Computed values

- Ba2OTe in P4/nmm, #129, O-site F (FO), optimal growth conditions for forming the defect: r²SCAN+rVV10 with HSE06 band edges (remark: further charges may be stable) formation energy with Fermi level at valence band top (charge +1) -2.65 eV, formation energy with Fermi level at valence band top (charge 0) -0.07 eV
- Bi4Ta2O11 in P-1, #2, antisite Ta on the Bi sublattice (TaBi), 2i site at (0.25, 0.87, 0.02), under the growth conditions most favorable for the defect: r²SCAN with HSE06 band edges (remark: further charges may be stable) formation energy with Fermi level at valence band top (charge +1) -0.36 eV
- Ga4TiO8 in C2/m, #12, Ti-site Nb (NbTi), optimal growth conditions for forming the defect: r²SCAN with HSE06 band edges (remark: further charges may be stable) formation energy with Fermi level at valence band top (charge +1) -3.36 eV, formation energy with Fermi level at valence band top (charge 0) 0.07 eV, formation energy with Fermi level at valence band top (charge -1) 4.58 eV
- ordered GeTe0.875Se0.125 in R3m, #160, Ge vacancy (VGe), 9b position, fractional coordinates 0.16, 0.84, 0.83, optimal growth conditions for forming the defect: r²SCAN+rVV10 with HSE06 band edges formation energy with Fermi level at valence band top (charge 0) 0.05 eV, formation energy with Fermi level at valence band top (charge -1) 0.05 eV, formation energy with Fermi level at valence band top (charge -2) 0.05 eV
- ordered Zr0.5Ti0.5O2 in P2/c, #13, Zr-site Fe (FeZr), optimal growth conditions for forming the defect: r²SCAN with HSE06 band edges (remark: further charges may be stable) formation energy with Fermi level at valence band top (charge +4) -2.29 eV, formation energy with Fermi level at valence band top (charge +3) -1.52 eV, formation energy with Fermi level at valence band top (charge +2) 0.03 eV, formation energy with Fermi level at valence band top (charge +1) 0.78 eV
- K2TiO3 (potassium metatitanate) in Cmcm, #63, K-site Ba (BaK), optimal growth conditions for forming the defect: r²SCAN with HSE06 band edges (remark: further charges may be stable) formation energy with Fermi level at valence band top (charge 0) 0.59 eV
- Ca2PdO4 in Pbam, #55, antisite Pd on the Ca sublattice (PdCa), chemical potentials set by the host's decomposition products: r²SCAN with HSE06 band edges formation energy with Fermi level at valence band top (charge 0) 0.80 eV
- AuSbO3 in C2/m, #12, antisite Au on the Sb sublattice (AuSb), chemical potentials set by the host's decomposition products: r²SCAN with HSE06 band edges (remark: The perfect crystal gains by a distortion that a defect or a carrier set off in another calculation, so it is probably unstable at 0 K, and these numbers are for the undistorted form) formation energy with Fermi level at valence band top (charge 0) 1.35 eV, formation energy with Fermi level at valence band top (charge -1) 1.77 eV
- BaSn2O3 in C2/c, #15, antisite Ba on the Sn sublattice (BaSn), optimal growth conditions for forming the defect: r²SCAN with HSE06 band edges formation energy with Fermi level at valence band top (charge 0) 0.67 eV
- Ba4Sn3O10 in I4/mmm, #139, Ba self-interstitial (Ba(i)), optimal growth conditions for forming the defect: r²SCAN with HSE06 band edges (remark: further charges may be stable) formation energy with Fermi level at valence band top (charge +2) -0.52 eV, formation energy with Fermi level at valence band top (charge +1) 2.54 eV, formation energy with Fermi level at valence band top (charge 0) 5.66 eV
- C16H17N3O4 in P-1, H vacancy, site 2i at 0.19 0.44 0.7, in equilibrium with the phases into which the crystal would decompose: r²SCAN+rVV10 with HSE06 band edges formation energy with Fermi level at valence band top (charge +1) 1.19 eV
- BaSb2O6 (barium antimonate) in P-31m, #162, Ba-site La (LaBa), optimal growth conditions for forming the defect: r²SCAN with HSE06 band edges (remark: further charges may be stable) formation energy with Fermi level at valence band top (charge +1) -3.02 eV, formation energy with Fermi level at valence band top (charge -1) 6.54 eV